[DFT (r2SCAN)] Sc4Pd2Ga [R-3m, No. 166]: quadrupole coupling size (Ga) = 6.41 MHz, highest NQR line (Ga) = 3.21 MHz
[r2SCAN+U] Ba2BiMnO6 [Fm-3m, No. 225]: electrons per atom (filled shells, Mn 3d) = 4.9, band centre from the Fermi level (filled shells, Mn 3d) = -4.20 eV, electrons per atom (filled shells, O 2p) = 5.1, band centre from the Fermi level (filled shells, O 2p) = -2.89 eV
[r2SCAN+U] MnCrO4 [Cmcm]: mean Bader basin volume (Mn) = 9.3 Å³, mean Bader basin volume (Cr) = 7.3 Å³, mean Bader basin volume (O) = 14.8 Å³
[DFT (r2SCAN)] CsScSnF6 [P3, No. 143]: hole mass (in the ab plane) = 3.0 m_e, hole mass (along c) = 24 m_e
[DFT (r2SCAN)] SrCu2SbAs [P4/nmm, No. 129]: reflectance (450 nm) = 39 %, reflectance (550 nm) = 30 %, reflectance (633 nm) = 33 %, reflectance (650 nm) = 37 %
[DFT (r2SCAN)] Pt4GaSi3 [Pm, No. 6]: unscreened plasma energy of free electrons = 4.55 eV, least unscreened plasma energy over polarisations = 4.03 eV, lowest plasmon = 19.35 eV, sunlight absorbed by an opaque piece = 52 %, daylight through a 10 nm film = 27 %, width of hyperbolic range = 0.00 eV
[r2SCAN+U] Na2BaU2O7 [I4/mmm]: field gradient Vzz (Na) = 1.53 ×10²¹ V/m², field gradient's asymmetry (Na) = 0.00, quadrupole coupling size (Na) = 3.85 MHz, highest NQR line (Na) = 1.92 MHz, field gradient Vzz (Ba) = -2.77 ×10²¹ V/m², field gradient's asymmetry (Ba) = 0.00
[DFT (r2SCAN)] Cr2CoRh [I4/mmm, No. 139]: absorption of a small sphere in water (400 to 700 nm) = 9.4 μm²/μm³, absorption of a small sphere in water (700 to 1350 nm) = 3.9 μm²/μm³
[hybrid DFT (HSE06)] Mg2ZnF6 [P-3m1]: calculated least direct gap = 8.00 eV, calculated band gap with spin-orbit coupling = 7.95 eV
[DFT (r2SCAN)] HfPd5Sn [P4/mmm]: reflectance (450 nm) = 60 %, reflectance (550 nm) = 62 %, reflectance (633 nm) = 63 %, reflectance (650 nm) = 63 %
[DFT (r2SCAN)] Hf4FeNiP2 [Pm, No. 6]: states at the Fermi level = 0.53 per eV per atom
[r2SCAN+rVV10] Tl3Se2S [Immm]: interband ε2 (0.5 eV) = 37, interband ε2 (0.75 eV) = 7.3, interband ε2 (1 eV) = 2.2, interband ε2 (1.25 eV) = 1.1, interband ε2 (1.5 eV) = 1.6, interband ε2 (2 eV) = 16
[DFT (r2SCAN)] SnSb4O12 [I4/mmm, No. 139]: gap slope with pressure = 60.4 meV/GPa, calculated gap slope with log volume = -9.85 eV, calculated least direct gap slope with log volume = -10.5 eV, hydrostatic bulk modulus = 163 GPa
[r2SCAN+rVV10] BaPb3Cl8 [I4/mmm, No. 139]: energy of formation = -1.82 eV per atom
[DFT (r2SCAN)] ZrWSi [Pnma, No. 62]: resistivity times mean free path along worst axis = 28.8 ×10⁻¹⁶ Ω m²
[DFT (r2SCAN)] YCuGa2 [Cmcm, No. 63]: electrons per atom (filled shells, Y 4d) = 2.0, band centre from the Fermi level (filled shells, Y 4d) = -2.22 eV, electrons per atom (filled shells, Cu 3d) = 9.7, band centre from the Fermi level (filled shells, Cu 3d) = -3.54 eV, electrons per atom (filled shells, Ga 4s) = 1.1, band centre from the Fermi level (filled shells, Ga 4s) = -6.73 eV